With GGA-PBEsol, we obtain for the Ru impurity on the (111) surface of Cu [Fm-3m, #225] (ruthenium adatom at a terrace site, coverage of one atom per 7.6 Å of step, on unreconstructed vicinal (332) with terraces of width 11.7 Å and close-packed B steps exposing triangular microfacets) a local magnetic moment on Ru of 1.9 Bohr magnetons. Calculations on the Ru impurity on the (110) surface of Mo [Im-3m, #229] (surface: vicinal (5 4 -1), unreconstructed, step direction: [1-11], terrace width: 11.5 Å, line density: 1 Ru per 8.1 Å of step, site: step foot, top layer, substituting Mo) with GGA-PBEsol yield a local magnetic moment on Ru of 0.0 Bohr magnetons.